Crystal	Symmetry	System	Theory	Result
FeNi3(10-11)	P63/mmc	outermost layer 2 Ni, subsurface FeNi	r²SCAN	displacement of surface nickel atoms away from the middle of the slab -0.12 Å
Na2O8P2V(010)	P21/c	outermost layer Na, subsurface O and O	r2SCAN+U	displacement of surface sodium atoms away from the middle of the slab -0.95 Å
AsP2Sc3(10-12)	P-3m1	outermost layer AsP2Sc3, subsurface AsP2Sc3	r²SCAN	displacement of surface scandium atoms away from the middle of the slab -0.10 Å; displacement of surface phosphorus atoms away from the middle of the slab 0.04 Å; displacement of surface arsenic atoms away from the middle of the slab 0.14 Å
As2CePd2(001)	I4/mmm	outermost layer a half layer of Ce, subsurface As	r²SCAN	displacement of surface cerium atoms away from the middle of the slab -0.45 Å
GeMoO4(110)	I41md	outermost layer a half layer of O, subsurface a half layer of O and GeMo	r²SCAN	displacement of surface oxygen atoms away from the middle of the slab 0.27 Å
GaMgN(110)	P4/nmm	outermost layer GaMgN, subsurface GaMgN	r²SCAN	displacement of surface magnesium atoms away from the middle of the slab -0.12 Å; displacement of surface gallium atoms away from the middle of the slab 0.28 Å; displacement of surface nitrogen atoms away from the middle of the slab -0.04 Å
S2Sc3Se2(100)	C2/m	outermost layer a half layer of Sc, subsurface SeS	r²SCAN	displacement of surface scandium atoms away from the middle of the slab -0.53 Å
Ca2SiZn3(010)	Fmmm	outermost layer a half layer of CaZn2, subsurface CaZnSi	r²SCAN	displacement of surface calcium atoms away from the middle of the slab -0.55 Å; displacement of surface zinc atoms away from the middle of the slab -0.12 Å
BaCoO5Y2(100)	Pnma	outermost layer 2 O, subsurface Y	r2SCAN+U	displacement of surface oxygen atoms away from the middle of the slab -0.12 Å
Ba8RhPtAu2	P2/m	(010) surface, ending in half a plane of Ba2Rh over Ba2Au	r²SCAN	displacement of surface barium atoms away from the middle of the slab -0.10 Å; displacement of surface rhodium atoms away from the middle of the slab -0.83 Å
V4Si2C	Pbam	(130) surface, ending in V over V and V	r²SCAN	displacement of surface vanadium atoms away from the middle of the slab -0.05 Å
LaAu	Cmcm	(001) surface, ending in LaAu over LaAu	r²SCAN	displacement of surface lanthanum atoms away from the middle of the slab -0.07 Å; displacement of surface gold atoms away from the middle of the slab -0.14 Å
In2NTi6(10-10)	P-3m1	outermost layer TiIn, subsurface 2 Ti	r²SCAN	displacement of surface titanium atoms away from the middle of the slab -0.10 Å; displacement of surface indium atoms away from the middle of the slab 0.01 Å
AsS2Sc4(100)	Cmcm	outermost layer AsS2Sc4, subsurface AsS2Sc4	r²SCAN	displacement of surface scandium atoms away from the middle of the slab -0.17 Å; displacement of surface arsenic atoms away from the middle of the slab 0.05 Å; displacement of surface sulfur atoms away from the middle of the slab 0.06 Å
HfMoSi(101)	Pnma	outermost layer HfSi, subsurface Hf	r²SCAN	displacement of surface hafnium atoms away from the middle of the slab -0.19 Å; displacement of surface silicon atoms away from the middle of the slab 0.03 Å
Ag2GeS2Se(110)	Cmc21	outermost layer GeSeS, subsurface Ag	r²SCAN	displacement of surface germanium atoms away from the middle of the slab -0.51 Å; displacement of surface selenium atoms away from the middle of the slab 0.26 Å; displacement of surface sulfur atoms away from the middle of the slab 0.00 Å
C2NiTi4(130)	Cmcm	outermost layer TiNi, subsurface 2 Ti	r²SCAN	displacement of surface titanium atoms away from the middle of the slab -0.12 Å; displacement of surface nickel atoms away from the middle of the slab -0.17 Å
AsIrMgO6(10-10)	P-31c	outermost layer AsO2 (out of IrAsO4), subsurface IrO2 (out of IrAsO4) and Mg2O4	r²SCAN	displacement of surface oxygen atoms away from the middle of the slab 0.24 Å; displacement of surface arsenic atoms away from the middle of the slab -0.39 Å
alpha-Tl(10-11)	-	outermost layer Tl, subsurface Tl	r²SCAN	displacement of surface thallium atoms away from the middle of the slab -0.03 Å
Ge2LiPr(102)	Pnma	outermost layer Pr, subsurface Pr and Li	r²SCAN	displacement of surface praseodymium atoms away from the middle of the slab -0.28 Å
MgGa2F6	C2/c	(11-1) surface, ending in F (out of MgF) over Mg (out of MgF) and 3 F	r²SCAN	displacement of surface fluorine atoms away from the middle of the slab 0.12 Å
Cu3Sr2(001)	Cmcm	outermost layer Cu3Sr2, subsurface Cu3Sr2	r²SCAN	displacement of surface copper atoms away from the middle of the slab -0.17 Å
Gd2Au5Al10Si2	I4/mmm	(105) surface, ending in Gd over Al	r²SCAN	displacement of surface gadolinium atoms away from the middle of the slab -0.43 Å
LaTiNbIr2	I-4m2	(001) surface, ending in half a plane of La over Ir	r²SCAN	displacement of surface lanthanum atoms away from the middle of the slab -0.22 Å
VAu5	Cmmm	(110) surface, ending in half a plane of Au over Au and Au	r²SCAN	displacement of surface gold atoms away from the middle of the slab -0.20 Å
wurtzite AsIn(21-30)	-	outermost layer AsIn, subsurface AsIn	r2SCAN+rVV10	displacement of surface indium atoms away from the middle of the slab -0.58 Å; displacement of surface arsenic atoms away from the middle of the slab 0.23 Å
C4FeY2(010)	Ibam	outermost layer Y, subsurface C	r²SCAN	displacement of surface yttrium atoms away from the middle of the slab -0.12 Å
ordered Hf0.5Ti0.5O2(001)	P-1	outermost layer O, subsurface O and Hf	r²SCAN	displacement of surface oxygen atoms away from the middle of the slab -0.03 Å
double perovskite AlO6Sr2Ta(111)	-	outermost layer a half layer of Al, subsurface SrO3	r²SCAN	displacement of surface aluminum atoms away from the middle of the slab -0.62 Å
O5STi(100)	Pnma	outermost layer O, subsurface S	r²SCAN	displacement of surface oxygen atoms away from the middle of the slab 0.01 Å
Mn2O5Sr2(110)	Pbam	outermost layer MnO, subsurface Sr	r2SCAN+U	displacement of surface manganese atoms away from the middle of the slab -0.09 Å; displacement of surface oxygen atoms away from the middle of the slab 0.06 Å
YNiP	P63/mmc	(10-14) surface, ending in NiP over 2 Y	r²SCAN	displacement of surface nickel atoms away from the middle of the slab -0.18 Å; displacement of surface phosphorus atoms away from the middle of the slab -0.15 Å